Computed values

The (100) surface plane of Pd$_2$TiO$_6$ (Cmmm, orthorhombic) was studied in r²SCAN, where its E$_{surf}$ equals 1.12 J/m2.

Within r²SCAN, the (103) surface plane of RhB (I4$_1$md, tetragonal) is found to have an E$_{surf}$ of 1.84 J/m2.

The (11$\bar{2}$3) surface plane of Cr$_4$Co$_7$Ga$_3$ (R$\bar{3}$m, rhombohedral) was studied in r²SCAN, where its E$_{surf}$ equals 2.45 J/m2.

The (101) surface plane of La$_2$MoO$_6$ (I$\bar{4}$2m, tetragonal) was studied in r²SCAN, where its E$_{surf}$ equals 0.65 J/m2.

Within r²SCAN+rVV10, the (12$\bar{1}$) surface plane of Cs$_2$SrCdI$_6$ (P2$_1$/c, monoclinic) (remark: perhaps lowered by a distortion) is found to have an E$_{surf}$ of 0.24 J/m2.

The (051) surface of NiPd2 (Immm) was studied in r²SCAN, where its E$_{surf}$ equals 1.66 J/m2.

Within r²SCAN, the (130) surface plane of Mn$_2$CrTeS$_2$ (Ibam, orthorhombic) is found to have an E$_{surf}$ of 0.58 J/m2.

Within r²SCAN+rVV10, the (10$\bar{1}$0) surface plane of Al(H$_2$PO$_4$)$_3$ (R3c, rhombohedral) (remark: perhaps lowered by a distortion) is found to have an E$_{surf}$ of 0.34 J/m2.